Computed values

compound & symmetry & system & experiment & functional & remark & result \\
\hline
cubic SrTiO$_{3}$ & Pm$\bar{3}$m & - & - & LDA (VWN) & doubtful & m$_{h}$* (harmonic average over directions) 1.090 m_e \\
Sr$_{2}$PbTiO$_{6}$ & P4mm & applied [110]–[001] shear of +1.5% & - & DFT-PBE & - & m$_{h}$* (harmonic average over directions) 1.551 m_e; elastic strain energy 0.342 meV/atom; shear stress τ 0.482 GPa \\
orthorhombic CaBr$_{2}$ & - & +0.5% uniaxial deformation along [010] & - & GLLB-SC & - & m$_{h}$* (harmonic average over directions) 0.990 m_e \\
LaScO$_{3}$ & P3m1 & P = 4 GPa & - & rSCAN & doubtful & m$_{h}$* (harmonic average over directions) 1.979 m_e \\
LiGaO$_{2}$ & P4/mmm & -0.8% uniaxial deformation along [001] & - & DFT (LDA) & - & m$_{h}$* (harmonic average over directions) 1.133 m_e; elastic strain energy 0.944 meV/atom; σ$_{uniaxial}$ (tensile > 0) -4.574 GPa \\
WMoO6 & Pmm2 & - & - & DFT-PBEsol & doubtful: the gap is so narrow that the bands may be inverted & m$_{h}$* (harmonic average over directions) 1.666 m_e \\
YScInN3 & I4mm & +3% biaxial strain in the (110) plane & - & DFT-PBE & doubtful & m$_{h}$* (harmonic average over directions) 0.380 m_e \\
Mg$_{2}$Cd$_{3}$HgTe$_{6}$ & Cm & +3% (100) biaxial strain, out-of-plane dimension fixed & - & DFT-PBE & - & m$_{h}$* (harmonic average over directions) 0.196 m_e; average of the two in-plane principal stresses (tension taken as positive) 1.970 GPa \\
ScZnAlO$_{4}$ & R3m & -3.6% (0001) biaxial strain, out-of-plane dimension fixed & - & DFT-PBEsol & doubtful & m$_{h}$* (harmonic average over directions) 1.817 m_e; elastic strain energy 40.43 meV/atom \\
ordered Al$_{0.75}$Ga$_{0.25}$Sb$_{0.5}$As$_{0.5}$ & Fmm2 & +1.6% (001) biaxial strain, out-of-plane dimension fixed & - & DFT-PBE & - & m$_{h}$* (harmonic average over directions) 0.107 m_e; elastic strain energy 5.199 meV/atom; average of the two in-plane principal stresses (tension taken as positive) 1.900 GPa \\
HfZrS4 & C2/m & +1% biaxial strain in the (100) plane & - & DFT-PBE & - & m$_{h}$* (harmonic average over directions) 0.669 m_e \\
MgZnO2 & Pmmn & +2.4% uniaxial strain along [001] & - & DFT-PBE & - & m$_{h}$* (harmonic average over directions) 1.349 m_e; elastic strain energy 3.728 meV/atom; σ$_{uniaxial}$ (tensile > 0) 5.101 GPa \\
SnPSe$_{3}$ & C2/m & - & - & DFT-PBE & doubtful: the gap is so narrow that the bands may be inverted & m$_{h}$* (harmonic average over directions) 0.400 m_e \\
KNaO8I2 & R-3m & - & - & DFT-PBEsol & doubtful & m$_{h}$* (harmonic average over directions) 4.074 m_e \\
TlO$_{4}$Cl & F$\bar{4}$3m & (110) plane strained biaxially by +2.25% & - & DFT-PBE & doubtful & m$_{h}$* (harmonic average over directions) 3.412 m_e \\
LaLuAl$_{2}$O$_{6}$ & R32 & (0001) plane strained biaxially by -1.2% & - & DFT-r2SCAN & doubtful & m$_{h}$* (harmonic average over directions) 1.727 m_e \\
ordered InSe$_{0.75}$S$_{0.25}$ & P3m1 & -0.5% uniaxial deformation along [1$\bar{1}$00] & - & PBE+D3(BJ) & - & m$_{h}$* (harmonic average over directions) 0.144 m_e; elastic strain energy 0.179 meV/atom; σ$_{uniaxial}$ (tensile > 0) -0.286 GPa \\
Al$_{7}$P$_{6}$As & Cm & - & - & DFT-PBE & - & m$_{h}$* (harmonic average over directions) 0.335 m_e \\
ordered Hf$_{0.25}$Zr$_{0.75}$O$_{2}$ & Amm2 & - & - & DFT-PBE & doubtful & m$_{h}$* (harmonic average over directions) 1.556 m_e \\
Ba2ScNbO6 & P4/mmm & +3% uniaxial strain along [110] & - & revTPSS & doubtful & m$_{h}$* (harmonic average over directions) 1.597 m_e \\
In2GaAl3P6 & P-4m2 & - & - & DFT-PBEsol & - & m$_{h}$* (harmonic average over directions) 0.260 m_e \\
Pb2TiHfO6 & Amm2 & at 1.5 GPa & - & DFT-PBEsol & - & m$_{h}$* (harmonic average over directions) 0.523 m_e \\
Se & P3$_{1}$21 & - & hole mass 1.4 m_e (trigonal, density-of-states) & DFT (LDA) & doubtful: the gap is so narrow that the bands may be inverted & m$_{h}$* (harmonic average over directions) 0.141 m_e \\
spinel CdIn$_{2}$O$_{4}$ & Fd$\bar{3}$m & (110) plane strained biaxially by +2.25% & - & DFT-PBEsol & doubtful & m$_{h}$* (harmonic average over directions) 2.209 m_e \\